DFT results

| formula | space group | case | method | remark | result |
|---|---|---|---|---|---|
| distrontium copper trioxide (Sr2CuO3) | Immm, orthorhombic | -1.5% isotropic strain within the (100) plane | SevenNet-0 (machine-learned potential) | - | energy difference ΔE with respect to the unstrained lattice 5.069 meV per atom; mean in-plane stress (negative in compression) -3.717 GPa |
| indium(II) selenide (InSe) | C2/m, monoclinic | uniaxial strain ∥ [100]: +1% | r²SCAN+D3(BJ) | doubtful: it relaxed to a cell whose proportions differ from the given one's by over 8% | energy difference ΔE with respect to the unstrained lattice 0.615 meV per atom; uniaxial normal stress (compression negative) 0.742 GPa |
| Ag | Fm-3m | +1.5% biaxial strain in the (111) plane | LAK | doubtful: the k-mesh, or the interpolation on it, may be too coarse | energy difference ΔE with respect to the unstrained lattice 4.579 meV per atom; mean in-plane stress (negative in compression) 1.783 GPa |
| In5GaP3Sb3 | P3m1, trigonal | uniaxial strain ∥ [0001]: +1.2% | PBEsol | - | energy difference ΔE with respect to the unstrained lattice 1.151 meV per atom; uniaxial normal stress (compression negative) 1.076 GPa |
| SrFeN2 | Cmce, orthorhombic | +0.75% isotropic strain within the (100) plane | PET-MAD-S 1.6 (machine-learned potential) | - | energy difference ΔE with respect to the unstrained lattice 1.200 meV per atom; mean in-plane stress (negative in compression) 1.784 GPa |
| Sc2TiO | P6_3/mmc, hexagonal | +2% biaxial strain in (0001), no Poisson relaxation | SevenNet-l3i5 (machine-learned potential) | - | energy difference ΔE with respect to the unstrained lattice 8.508 meV per atom; mean in-plane stress (negative in compression) 4.111 GPa |
| In3Al2P2Sb3 | R3m, rhombohedral | ε = +2.4% along [1-100], all other strain components zero | PBEsol | - | energy difference ΔE with respect to the unstrained lattice 4.417 meV per atom; uniaxial normal stress (compression negative) 2.119 GPa |
| C18H8N4O2 | C2/m | +2% uniaxial strain along [100], other dimensions held | rVV10 | - | energy difference ΔE with respect to the unstrained lattice 0.378 meV per atom; uniaxial normal stress (compression negative) 0.603 GPa |